Simulation summary

We ran TM on CrMoRu6 (P-6m2) (+1% uniaxial strain along [11-20]) and found that its density of states within about 0.2 eV of the Fermi energy is 1.086 states/eV per atom.
We ran GAM on TaW5Mo (Fmm2) ((001) plane strained biaxially by -3%) and found that its density of states within about 0.2 eV of the Fermi energy is 0.390 states/eV per atom.